Calculated properties

With optB88-vdW//rev-vdW-DF2, we obtain for SiN(C(CH3)(NCH3))(CH3)* → Me-amd* + Si* on Ru(10-15) (Me-amd: N,N'-dimethylacetamidinate) (remark: the same calculation in rev-vdW-DF2 missed its lab check) an activation barrier relative to the adsorbed reactant of 0.47 eV.

With RPBE//rev-vdW-DF2, we obtain for the reaction Cu(CH3N(CH3)CH2C(CH3)O)* → Cu* + CH3N(CH3)CH2C(CH3)O* on Al-terminated θ-CuAl2(001) (remark: the saddle has no imaginary mode on a rigid slab) an activation barrier relative to the adsorbed reactant of 0.37 eV.

With RPBE//rev-vdW-DF2, we obtain for the dissociation of adsorbed IrH(CO)2 into adsorbed Ir(CO)2 and H on Ir(111) an activation barrier relative to the adsorbed reactant of 0.31 eV.

With rev-vdW-DF2, we obtain for dissociation of adsorbed SiClF3 into adsorbed SiF3 and an adsorbed Cl atom on Si-terminated IrSi(011) (axes b < a < c) (remark: this method missed its lab check) an activation barrier relative to the adsorbed reactant of 0.58 eV and a transition-state energy relative to the gas-phase reactant of 0.27 eV.

With r²SCAN+rVV10//rev-vdW-DF2, we obtain for Al(CH3)Cl2* → AlCl2* + CH3* on Al-terminated Al3Ti(110) (remark: the same calculation in rev-vdW-DF2 missed its lab check; the top lies below the separated reactants or products) an activation barrier relative to the adsorbed reactant of 0.34 eV and a transition-state energy relative to the gas-phase reactant of -1.53 eV.

With r²SCAN+rVV10//rev-vdW-DF2, we obtain for the reaction ZrCpCl* → ZrCl* + (Cp)* on Si-terminated ZrSi2(021) (axes c < a < b) (remark: the same calculation in rev-vdW-DF2 missed its lab check; DFT didn't follow the whole path) an activation barrier relative to the adsorbed reactant of 1.87 eV.

Calculations on cyclo[CH(SiH)CHCHCHCH](ads) → cyclo[CH(Si)CHCHCHCH](ads) + H(ads) over Si-terminated NiSi2 (111) with optB88-vdW//rev-vdW-DF2 (remark: the same calculation in rev-vdW-DF2 missed its lab check) yield an activation barrier relative to the adsorbed reactant of 0.74 eV.

With rev-vdW-DF2, we obtain for cleavage of hydrogen from surface-bound NH3, with NH2 and H both staying adsorbed, on TaSi2(10-12) terminated by silicon (remark: this method missed its lab check) an activation barrier relative to the adsorbed reactant of 1.05 eV and a transition-state energy relative to the gas-phase reactant of 0.16 eV.

Calculations on the CH2NH* fragmentation step giving CH2* + NH* on an Co(0001) slab with optB88-vdW//rev-vdW-DF2 (remark: the same calculation in rev-vdW-DF2 missed its lab check) yield an activation barrier relative to the adsorbed reactant of 0.85 eV and a transition-state energy relative to the gas-phase reactant of -0.56 eV.

With rev-vdW-DF2, we obtain for cleavage of iodine from surface-bound SiCl3I, with SiCl3 and I both staying adsorbed, on CoSi2(111) terminated by silicon (remark: this method missed its lab check) an activation barrier relative to the adsorbed reactant of 0.48 eV and a transition-state energy relative to the gas-phase reactant of 0.00 eV.

Calculations on the reaction Mo(CO)(NO)* → Mo(CO)* + NO* on Mo(111) with r²SCAN+rVV10//rev-vdW-DF2 (remark: the same calculation in rev-vdW-DF2 missed its lab check; only an estimate, as no saddle converged) yield an activation barrier relative to the adsorbed reactant of 0.62 eV.

Calculations on the reaction SiH2Br2* → SiHBr2* + H* on Si-terminated C49-TiSi2(021) (axes a < c < b) with optB88-vdW//rev-vdW-DF2 (remark: the same calculation in rev-vdW-DF2 missed its lab check; DFT didn't follow the whole path) yield an activation barrier relative to the adsorbed reactant of 0.21 eV and a transition-state energy relative to the gas-phase reactant of -0.28 eV.